First-principles data

4H-SiC, titanium atom occupying a silicon lattice site, 4H, Si(k) site, neutral charge state, defect concentration 1×10²⁰ cm⁻³, directionally averaged | HSE06 (partly with r2SCAN force constants) + T-matrix and Boltzmann transport (remark: the same calculation in r2SCAN missed its lab check; from a small supercell, whose images affect the defect strongly) | κL (300 K, defect mass perturbation only) 351 W m-1 K-1 | phonon thermal conductivity at 300 K with defect-induced force-constant changes but no mass difference 308 W m-1 K-1
α-Al₂O₃ (R3̄c), strontium atom occupying an aluminum lattice site, q = -1, Sr relaxed off-site, no electron–phonon scattering, defect density 1e20 cm⁻³, isotropic average | r2SCAN + T-matrix and Boltzmann transport (remark: this method missed its lab check on dopants that give free carriers; the defect's scattering is probably a little low) | 300 K lattice thermal conductivity with phonon MFPs boundary-limited to 20 nm 10.4 W m-1 K-1 | 300 K lattice thermal conductivity with phonon MFPs boundary-limited to 100 nm 16.0 W m-1 K-1 | 300 K lattice thermal conductivity with phonon MFPs boundary-limited to 1000 nm 22.9 W m-1 K-1
diamond (C), boron interstitial defect, neutral charge state, 1 unpaired electron, defect concentration 1 × 10²⁰ cm⁻³ | HSE06 (partly with r2SCAN force constants) + T-matrix and Boltzmann transport (remark: the same calculation in r2SCAN missed its lab check; leaves out scattering by the defect's spin or reorientation; from a small supercell, whose images affect the defect strongly) | lattice thermal conductivity at 300 K with defect scattering from force-constant changes only (defect mass neglected) 715 W m-1 K-1
BN (F-43m), P on B's site, charge +1, 1 unpaired electron, no free-carrier scattering, 1e20 defects/cm³ | PBEsol (partly with r2SCAN force constants) + T-matrix and Boltzmann transport (remark: the same calculation in r2SCAN missed its lab check on dopants that give free carriers; the defect's scattering is probably a little low; leaves out scattering by the defect's spin or reorientation) | phonon thermal conductivity at 300 K with defect-induced force-constant changes but no mass difference 611 W m-1 K-1
wurtzite AlN, chlorine atom occupying a nitrogen lattice site, defects of charge +2 at 1×10²⁰ cm⁻³, no scattering by free electrons or holes, mean over crystal directions | HSE06 (partly with r2SCAN force constants) + T-matrix and Boltzmann transport (remark: the same calculation in r2SCAN missed its lab check on dopants that give free carriers; the defect's scattering is probably a little low) | 300 K lattice thermal conductivity with phonon MFPs boundary-limited to 20 nm 26.6 W m-1 K-1 | 300 K lattice thermal conductivity with phonon MFPs boundary-limited to 100 nm 52.9 W m-1 K-1 | 300 K lattice thermal conductivity with phonon MFPs boundary-limited to 1000 nm 94.8 W m-1 K-1
rutile SnO₂, nitrogen atom occupying an oxygen lattice site, neutral spin-1/2 center, direction-averaged | HSE06 (partly with r2SCAN force constants) + T-matrix and Boltzmann transport (remark: the same calculation in r2SCAN missed its lab check; leaves out scattering by the defect's spin or reorientation) | lattice heat conductivity for 1 × 10¹⁷ defects per cubic centimetre at 300 K 47.7 W m-1 K-1 | kL (300 K, defect conc. 1e18 cm⁻³) 47.7 W m-1 K-1 | 300 K lattice thermal conductivity at a defect density of 1E19 cm-3 47.6 W m-1 K-1 | lattice thermal conductivity at 300 K for a defect concentration of 1 × 10²⁰ cm⁻³ 46.3 W m-1 K-1 | lattice thermal conductivity at 300 K for a defect concentration of 1 × 10²¹ cm⁻³ 38.2 W m-1 K-1
ZnInGaO₄ (R3m), O vacancy, ordered model, O site with 3 Ga and 1 Zn neighbors, q = +2, defect density 1e20 cm⁻³, without phonon-carrier scattering, isotropic average | r2SCAN + T-matrix and Boltzmann transport (remark: this method missed its lab check on dopants that give free carriers; the defect's scattering is probably a little low; the change in the bonds probably reaches beyond the atoms calculated; the real, disordered material conducts heat much less well; a lower structure may have been missed; this charge state may not be the stable one) | 300 K lattice thermal conductivity with phonon MFPs boundary-limited to 20 nm 4.74 W m-1 K-1 | 300 K lattice thermal conductivity with phonon MFPs boundary-limited to 100 nm 8.02 W m-1 K-1 | 300 K lattice thermal conductivity with phonon MFPs boundary-limited to 1000 nm 13.5 W m-1 K-1
beta-Ga2O3 (C2/m), B on Ga's site, tetrahedral Ga site, neutral, B relaxed off the site, averaged over directions | HSE06 (partly with r2SCAN force constants) + T-matrix and Boltzmann transport (remark: the same calculation in r2SCAN missed its lab check) | lattice heat conductivity for 1 × 10¹⁷ defects per cubic centimetre at 300 K 16.2 W m-1 K-1 | kL (300 K, defect conc. 1e18 cm⁻³) 16.2 W m-1 K-1 | 300 K lattice thermal conductivity at a defect density of 1E19 cm-3 16.0 W m-1 K-1 | lattice thermal conductivity at 300 K for a defect concentration of 1 × 10²⁰ cm⁻³ 14.1 W m-1 K-1 | lattice thermal conductivity at 300 K for a defect concentration of 1 × 10²¹ cm⁻³ 8.54 W m-1 K-1